compound & symmetry & case & method & net spin moment of the cell [μB] & largest spin moment on one atom [μB] \\
\hline
SrSnS$_{3}$ & Cmcm, orthorhombic & substitutional arsenic on the sulfur site (5-fold site), 1 of 18 replaced & PBEsol+D3(BJ) & 1 & 0.317 \\